{"formula": "chromium gold gallium carbide Cr4AuGaC2", "sg": "P-6m2", "case": "neutral antisite gallium on the chromium sublattice (site 1 of 2), 32-atom supercell, referenced to the pure elements", "xc": "GGA-PBEsol", "remark": "doubtful", "formation energy [eV]": 2.2}